DFT results

Calculations on intermetallic LiNi2Al [P4/mmm] with DFT-HSE06 yield a computed bandgap of 0.00 eV.
With DFT-r2SCAN, we obtain for ordered Cs0.4Na0.2Li0.4Br [P1] (ε_[100] = +1.5%, uniaxial) (remark: doubtful: the cell's symmetry or starting geometry may have kept it from a lower structure) a mh* (harmonic average over directions) of 1.968 m_0.
Calculations on Ga2STe2 [Imm2] with DFT-PBEsol yield a mh* (harmonic average over directions) of 0.357 m_0.
Calculations on HgLi2Se4Si [C2] with PBEsol+D3(BJ) (remark: doubtful: it includes the strain energy of another functional's geometry) yield an energy relative to the ordered I-42m structure of 6.194 meV/atom.
Calculations on Ca2Sb2SeSr2 [I4/mmm] with DFT-HSE06 yield a density of 3.929 g cm⁻³, a mean nearest-neighbour distance of 2.964 Å, a lattice parameter along the a axis of 5.324 Å, a c lattice constant of 17.23 Å and a mean bond length between the Se site and its 4 nearest neighbours of 2.662 Å.
With rVV10, we obtain for C16H4Cl4P4 [P-1] (under an applied pressure of 1.5 GPa) a V/N of 13.4 Å3/atom.
Calculations on ordered Ba0.5Sr0.5TiO3 [P4/mmm] ((001) plane strained biaxially by +0.8%) with DFT-PBEsol yield a V/N of 12.3 Å3/atom.
With PET-OMat-S (machine-learned potential), we obtain for the cobalt iron aluminum silicide Co8Fe4AlSi3 [Pm-3m] ((001) plane strained biaxially by -3%) an E_strained − E_unstrained of 9.807 meV/atom and an average of the two in-plane principal stresses (tension taken as positive) of -4.225 GPa.
Calculations on MnPd3Zn4 [P4/mmm] (+2% biaxial strain in the (001) plane, other dimensions held) with DFT-r2SCAN yield a magnetization M of 0.43 μB/atom.
Calculations on Sc3O [P6322] with DFT-r2SCAN yield a DOS within ~0.2 eV of EF of 1.260 states/eV per atom.
Calculations on Ge2Na2Se5 [P2_1/c] with DFT-r2SCAN yield an E_f of -0.69 eV atom⁻¹.
With DFT-PBEsol, we obtain for intermetallic Mn2FePb3 [Cmmm] an E_f of 0.32 eV atom⁻¹.
Calculations on the vanadium niobium germanide V2Nb2Ge3 [R-3m] with MACE-MPA-0 (machine-learned potential) (remark: without LO-TO splitting) yield a top zone-centre optical mode of 252 cm⁻¹.
Calculations on RhAsS [Pmn21] with RPA@r2SCAN yield an E_f of -0.73 eV atom⁻¹.
Calculations on the gold copper antimonide AuCuSb [P2_13] with DFT-HSE06 yield a DOS within ~0.4 eV of EF of 0.295 states/eV per atom.
Calculations on the tungsten titanium tin selenide WTiSn2Se8 [C2/m] (in the WTiSn2S8 lattice) with DFT-PBEsol yield a DOS within ~0.4 eV of EF of 0.437 states/eV per atom.
With mBJ, we obtain for the gallium oxide GaO [Imm2] a conduction-band effective mass of 0.33 m_0.
With DFT-PBEsol, we obtain for RbBrF [I4/mmm] a C13 of 12.11 GPa, a C33 of 66.63 GPa, a C44 of 4.20 GPa, a polycrystalline Poisson's ratio ν (Hill average) of 0.325, a longitudinal wave velocity of the polycrystalline aggregate of 2.907 km/s and a shear sound speed (polycrystalline) of 1.482 km/s.
Calculations on intermetallic Sc4NiIn3 [P4/mmm] (opposite spins on successive (110) layers) with DFT-r2SCAN yield a magnetization M of 0.00 μB/atom.
Calculations on C5H5Cl3Zr [P2_1/m] (under an applied pressure of 1.5 GPa) with r2SCANh yield a computed smallest valence-to-conduction band gap at the same k-point of 4.483 eV.
Calculations on Ge2PbTe4Tl2 [C2/m] (in the Cs2PbGe2Te4 lattice) with DFT-HSE06 yield a computed smallest valence-to-conduction band gap at the same k-point of 1.051 eV.
Calculations on the sodium selenide Na2Se5 [C2/m] with DFT-HSE06 yield a computed smallest valence-to-conduction band gap at the same k-point of 1.612 eV and a mh* (harmonic average over directions) of 0.421 m_0.
Calculations on the magnesium aluminum oxide MgAl10O16 [R3m] (ε_[1-100] = -1.6%, uniaxial) with DFT-HSE06 yield a computed smallest valence-to-conduction band gap at the same k-point of 6.737 eV, an E_strained − E_unstrained of 2.614 meV/atom and an applied uniaxial stress (σ > 0 for tension) of -5.373 GPa.
With DFT-PBEsol, we obtain for AuGeBi [P3m1] a V/N of 23.1 Å3/atom.
Calculations on PuRu2Si2 [Fmmm] (+2.4% biaxial strain in the (001) plane) with optB86b-vdW (remark: not the ground state) yield a magnetization M of 0.00 μB/atom.
Calculations on the sodium zinc phosphide NaZnP [P-6m2] with AFQMC yield an energy of cohesion of 2.487 eV atom⁻¹.
With GAM, we obtain for B1-MoN [Fm-3m] a DOS within ~0.4 eV of EF of 0.899 states/eV per atom.
With EAM (force field), we obtain for intermetallic Ti2Co2Al [Immm] (remark: doubtful: it relaxed to a cell whose proportions differ from the given one's by over 8%) a V/N of 15.4 Å3/atom.
Calculations on the barium bismuth tantalum oxide Ba2BiTaO6 [C2/m] (ε_[100] = +1%, uniaxial) with DFT-PBEsol yield an E_strained − E_unstrained of 0.716 meV/atom and an applied uniaxial stress (σ > 0 for tension) of 1.620 GPa.
Calculations on AlGa2Ir2NiTi3 [Amm2] with SevenNet-0 (machine-learned potential) yield a lowest optical phonon frequency at Γ (imaginary shown as negative) of 58.87 cm⁻¹.
Calculations on the hafnium iridium silicide Hf2IrSi2 [P4/mbm] with MS-B86bl yield a DOS within ~0.2 eV of EF of 0.401 states/eV per atom.
Calculations on Ni3N [P6322] with DFT-r2SCAN yield a DOS within ~0.2 eV of EF of 0.570 states/eV per atom.